zircon-type HfSiO₄, yttrium-vacancy pair (Y_{Hf}–V_{O}), charge 0, spin 1/2, about Cs symmetry, nucleus: Si with 3 O at 1.61 to 1.62 Å, with the most spin; hybrid DFT (HSE06) (remark: this charge is never the stable one; the isotropic part lacks core polarization); isotropic ²⁹Si hyperfine coupling a: -554 MHz; axial ²⁹Si hyperfine coupling b (A∥ = a + 2b): -43.9 MHz